gaseous InMe2(nPr), name: dimethyl(propyl)indium by binary-encounter-Bethe (BEB) theory on Hartree-Fock orbitals with an ωB97M-V threshold (remark: not checked against measurements) → total electron-impact ionization cross section at 10 eV 0.312 Å², total electron-impact ionization cross section at 12 eV 0.983 Å², total electron-impact ionization cross section at 15 eV 2.59 Å², total electron-impact ionization cross section at 20 eV 6.75 Å², total electron-impact ionization cross section at 30 eV 12.5 Å², total electron-impact ionization cross section at 50 eV 17.5 Å²
gaseous GeH(GeH3), name: (germyl)hydridogermanium by binary-encounter-Bethe (BEB) theory on Hartree-Fock orbitals with an ωB97M-V threshold (remark: not checked against measurements) → total electron-impact ionization cross section at 10 eV 0.407 Å², total electron-impact ionization cross section at 12 eV 1.20 Å², total electron-impact ionization cross section at 15 eV 2.90 Å², total electron-impact ionization cross section at 20 eV 5.28 Å², total electron-impact ionization cross section at 30 eV 8.09 Å², total electron-impact ionization cross section at 50 eV 9.44 Å²